Calculated properties

Crystal & Symmetry & System & Method & Calculated band gap [eV] \\
\hline
GdCuMnGe2 & I-4m2 & -3.6% biaxial strain in the (100) plane & HISS & 0.00 \\
ordered HgSe$_{0.625}$Te$_{0.375}$ & #156 & - & r2SCAN meta-GGA & 0.00 \\
MoPt & Pmma & +1.2% shear strain between [010] and [001] & HISS & 0.00 \\
mercury gallium bromide HgGaBr$_4$ & #2 & under 1.5 GPa & evGW0@PBEsol & 4.21 \\